First-principles data

[Cd(H2O)7]²⁺ + C2H8N2 = [Cd(C2H8N2)(H2O)4]²⁺ + 3 H2O (aqueous), ligand, in any protonation state: ethylenediamine by ωB97M-V/SMD//B3LYP-D4 with 12 explicit outer waters plus a DLPNO-CCSD(T) correction found without them (remark: the same calculation in ωB97M-V/SMD missed its lab check; the method's mean absolute error on like measurements is 2.3 log units; a structure keeps a stray imaginary mode) → log stability constant (log₁₀ K) at 25 °C 9.9
bare Ru(0001), reaction Hf(NMe2)4 → Hf(NMe2)3* + NMe2* (Hf(NMe2)4 = tetrakis(dimethylamido)hafnium) at a full inhibitor layer of pivalic acid (bound by tBuCOOH → C5H9O2* + ½ H2; 3.8 per nm²), less one molecule per cell,, 1.57 nm² cell, gas at 10 Pa by transition-state theory on optB88-vdW//r2SCAN+rVV10 (remark: not checked against measurements; from a constrained structure, not a true saddle; the inhibitors move aside, over an unknown barrier; with estimated vibrations) → base-10 logarithm of the unimolecular rate constant from the adsorbed state in s⁻¹ at 250 °C -29.1
oxygen vacancy near the a-Al2O3/a-InGaZn4O7 interface, 1.4 Å into the amorphous InGaZn4O7 from interface 2, total charge +1, reaction: H in the O vacancy → the vacancy + H on a nearby anion by r2SCAN + transition-state theory with a kT/h prefactor (remark: one path at one site in one model; the products have a lower arrangement; not checked against measurements) → common logarithm of the zero-point-corrected back-reaction rate in s⁻¹ at 125 °C 5.6, common logarithm of the zero-point-corrected back-reaction rate in s⁻¹ at 400 °C 8.8
Al(N(CH3)2)2Cl on the Al termination of RuAl(100) by rev-vdW-DF2 → ΔZPVE on adsorption 0.06 eV, Bader charge on the adsorbate (net) -0.51 e, adsorbate-induced work function change, one adsorbate per 1.07 nm² -0.07 eV, wavenumber of the stiffest harmonic adsorbate mode 3015 1/cm
amorphous TiO2 with 4.1 OH/nm², reaction O-H* + MoO2(acac)2 → O-MoO2(acac)* + Hacac (MoO2(acac)2 = bis(acetylacetonato)dioxomolybdenum), 1.46 nm² supercell by rev-vdW-DF2//r2SCAN+rVV10 (remark: r2SCAN+rVV10 missed its lab check on barriers; a lower path may exist; one patch of a glass that a learned potential made; the saddle may be that of another motion) → apparent barrier (transition state vs. separated reactants) -0.69 eV
Si, point defect Na_i, most stable configuration of each charge state by HSE → formation energy change ΔE_form at the VBM for defect charge +1 and a -1.5% hydrostatic change in cell volume 136 meV, formation energy change ΔE_form at the VBM for defect charge +1 and a +1.5% hydrostatic change in cell volume -131 meV, strain-induced shift in formation energy under -2% in-plane biaxial strain on (001), q = +1, E_F = E_VBM 332 meV, strain-induced shift in formation energy under +2% in-plane biaxial strain on (001), q = +1, E_F = E_VBM -43 meV, strain-induced shift in formation energy for charge state q = +1 with E_F at the valence band maximum, uniaxial stress along [110], ε = -1% 127 meV, strain-induced shift in formation energy for charge state q = +1 with E_F at the valence band maximum, uniaxial stress along [110], ε = +1% -12 meV
otherwise H-covered Si(001)-2×1, reaction SiH3Cl(g) → SiH2Cl* + H* (dissociative adsorption) at the two atoms of one dimer (bare Ge and bare Ge), 2.36 nm² cell by r2SCAN+rVV10 (remark: this method missed its lab check on barriers) → activation barrier from the adsorbed state 0.34 eV, apparent activation energy (TS relative to the separated reactants) -0.03 eV, reverse reaction barrier 1.84 eV, overall energy barrier (largest rise from any state to a later one) 0.34 eV
Ta-doped In2O3 (Ia-3, 9.5×10²⁰ cm⁻³, 3.12% of In sites substituted), neutral impurity under periodic boundary conditions, site surrounded by 6 O, site-symmetry group 2, cell held at the undoped r2SCAN lattice, without spin-orbit coupling by r²SCAN (remark: not checked against measurements; another form is close in energy, and other methods may prefer it) → Fermi level relative to the conduction band minimum 1.608 eV
gaseous AsF2Br, name: bromodifluoroarsine by ωB97M-V//ωB97X-D3(BJ) → ionization energy without geometry relaxation 11.14 eV
(0001) LaF3, ligand transfer F* + SiCl4 → Cl* + SiFCl3, which hands Cl to a top La atom (originally bonded to 9 F), 1.33 nm² surface cell by r2SCAN+rVV10 (remark: not checked against measurements; other bonds change too) → E_ads before reaction (negative = bound) -0.63 eV, ΔE (separated reactants → separated products) -0.70 eV, energy of the adsorbed product state with respect to the separated reactants -1.35 eV, product desorption energy 0.65 eV
clean (110) surface of NiAl, surface Ni atom (bonded to 6 Al and 4 Ni, and to O of the adsorbate; 0.2 Å below the adsorbate-free surface's top heavy atom) beside reacted Cr(CO)6 (split into C5CrO5 (on Al and Ni) and CO (on Ni)), surface concentration Γ = 1.08 nm⁻² by r2SCAN on r2SCAN+rVV10 geometries (remark: other products may be lower) → Bader atomic charge q(Ni) in the electronic ground state -1.29 e, q_Bader(Ni) with the core hole (hole charge included) -0.61 e
the gas-phase ion-pair formation e⁻ + RuCpMe(CO) → RuCpMe⁻ + CO⁺ + e⁻ by r2SCAN-D4//ωB97X-D3(BJ) (remark: not checked against measurements; a ground state's spin is unsure) → reaction threshold energy from thermochemistry at 0 K 15.74 eV
4H-SiC [P63mc], B on Si's site next to a vacancy of C, 4H polytype, charge +1, on the C site with 4 Si at 1.88 to 1.90 Å and the Si site with 4 C at 1.89 to 1.90 Å, atom: B with 3 C at 1.64 Å, part of the defect by r²SCAN (remark: the vacancy's electrons may be shared out unevenly) → ground-state q_Bader(B) 1.79 e
Al2Sc [Fd-3m], interstitial Sc, Sc-Sc dumbbell on Sc's site, oriented about ⟨1-10⟩ by RPBE + dilute-defect thermodynamics with r2SCAN vibrations (remark: not checked against measurements) → lg c_d at thermal equilibrium, 400 °C, stoichiometric material, c_d per lattice site -35.2, log10 c_eq (per lattice site) at 400 °C, Al-rich by 0.2 at.% -39.5, log10 c_eq (per lattice site) at 400 °C, Sc-rich by 0.2 at.% -30.8
MoO2Cl2 + HCHO → Mo(HCOO)(OH)Cl2 (addition, gas phase) by ωB97M-V//ωB97X-D3(BJ) (remark: not checked against measurements) → enthalpy change at 298 K from the separated reactants to the singlet activated complex of step 1 of 2 70.2 kJ mol⁻¹
the aqueous cleavage of the Si-O bond of SiF3-OB(OH)2 (a cluster model of borosilicate glass) by F⁻, 3 further explicit waters, etchant at 1 mol/L, associative path by r2SCAN-D4/SMD//B3LYP-D4 (remark: this method missed its lab check; no saddle was found, so a constrained structure stands in for it) → ΔG of TS1 for Si-F bond formation at 25 °C with respect to the separate reactants 14.6 kJ mol⁻¹
tin substituting for gallium together with added hydrogen near the amorphous Al2O3/amorphous InGa3Zn2O8 interface, 2.2 angstroms inside the InGa3Zn2O8 (amorphous) from interface 1 by HSE (remark: one site in one model; not checked against measurements) → binding energy relative to interstitial H 5.5 Å into amorphous InGa3Zn2O8, bound positive, Fermi level at the amorphous InGa3Zn2O8 valence band edge -0.30 eV, binding energy (positive if bound) relative to interstitial H 5.5 Å into the amorphous InGa3Zn2O8, Fermi level at mid-gap of amorphous InGa3Zn2O8 -0.30 eV, E_b (positive if bound) vs. interstitial H 5.5 Å into amorphous InGa3Zn2O8, E_F at the conduction band minimum of amorphous InGa3Zn2O8 -0.30 eV
gaseous NS, name: nitrogen monosulfide by ωB97M-V//ωB97X-D3(BJ) → N 2p weight in the hole orbital created by vertical ionization 49 %, S 3p weight in the hole orbital created by vertical ionization 48 %, RMS radius of the orbital vacated by vertical ionization 1.4 Å
monoclinic InGaZnO4 [P2/m, monoclinic], Tc on the Ga site, ordered cations, spin moment of 1 μB in the +3 charge state and 2 μB in the +2 charge state by HSE06 + one-dimensional multiphonon theory (remark: the repulsion is overstated; such values missed their lab check badly, and real capture can be far faster) → direct multiphonon hole capture cross-section at 300 K, charge state +2 1.2e-22 cm², direct multiphonon hole capture cross-section at 450 K, charge state +2 1.4e-21 cm², C_p (300 K, direct multiphonon capture, defect charge q = +2 before capture) 9.4e-16 cm³/s, E_a(σ_p) near 300 K, q = +2 before capture 0.17 eV
a-InGaZnO (In:Ga:Zn = 1:3:6), O atom (of a hydroxyl; neighbours Ga at 1.89 Å (which has 4 O), Zn at 2.00 Å (4 O); H at 0.969 Å; 0.97 Å from the defect) at interstitial H (charge +1; as a hydroxyl; nearest metals Ga at 2.4 Å, Zn at 2.4 Å, Ga at 2.6 Å, In at 2.9 Å and Ga at 3.1 Å), 1 eV line broadening, absolute energy scale set by the measured peak of ZnO by LAK with a full core hole on r2SCAN geometries (remark: such values missed their lab check; a learned potential made the glass) → photon energy at which the O K-edge absorption cross section first reaches 0.25 Mb 533.86 eV, centroid energy of the O K-edge absorption spectrum between 528 and 548 eV 539.41 eV, O K-edge XAS peak position (1st of 2 peaks) 536.4 eV, O K-edge XAS peak position (peak 2 of 2) 539.6 eV
ordered Hf0.5Zr0.5O2 [P-1], point defect Mg_i, atomically ordered alloy by r2SCAN with HSE06 band edges (remark: the carriers may be the host's own; a lower state may be missing) → ZPL position for hole capture by a center of charge +1 4.64 eV, Franck–Condon shift for hole capture at charge +1 1.00 eV, emission linewidth at 300 K for hole capture by the +1 charge state 0.64 eV
two-atom system of uncharged Xe and Hg in free space, lowest-lying state found, central collision (b = 0), energy in the centre-of-mass frame by scalar-relativistic ωB97M-V (remark: not checked against measurements) → distance of closest approach at 1 eV 2.722 Å, distance of closest approach at 3 eV 2.350 Å, distance of closest approach at 10 eV 1.956 Å, distance of closest approach at 30 eV 1.631 Å, distance of closest approach at 100 eV 1.310 Å, distance of closest approach at 300 eV 1.049 Å
bixbyite In2O3 [Ia-3], point defect B_i by DD-RSH-CAM → d_min(B–O), q = +3 1.47 Å
gas-phase dissociative electron attachment e⁻ + Mo(EtCp)(CO)(NO) → Mo(CO)(NO) + EtCp⁻ by PBE0-D3(BJ)//ωB97X-D3(BJ) (remark: not checked against measurements; the double hybrid and the other functionals disagree; a ground state's spin is unsure) → reaction threshold energy from thermochemistry at 0 K 2.82 eV